formula, system, theory, heat of solution of helium on the iron sublattice [eV], solution energy of He on the Fe site at saturation [eV], ΔV per He-for-Fe substitution [Å^3], He–vacancy binding energy for He on the Fe site [eV]
B2 TiFe, dilute He dopant, r2SCAN, 3.44, 3.44, 0.4, 0.75